First-principles data

m-zirconium oxide, chlorine on the oxygen site next to magnesium on the zirconium site, charge -1, on the O site with 3 Zr at 2.05 to 2.16 Å by DFT (r2SCAN) (remark: such values missed their lab check, which had only other elements) → initial-state Zr 3d core-level binding-energy shift relative to the perfect crystal (single atom 3.2 Å from the defect center, lower value of the 2 inequivalent sites at that distance) -0.31 eV, initial-state ΔE_B(Zr 3d) w.r.t. perfect crystal (one atom at r = 3.2 Å from defect center, higher-valued of 2 site types at this r) -0.12 eV, initial-state chemical shift of the zirconium 3d binding energy for one atom 3.5 Å from the centre of the defect, referenced to the perfect lattice -0.06 eV, initial-state chemical shift of the zirconium 3d binding energy for one atom 4.0 Å from the centre of the defect, referenced to the perfect lattice -0.37 eV, initial-state chemical shift of the zirconium 3d binding energy for one atom 4.2 Å from the centre of the defect, referenced to the perfect lattice -0.28 eV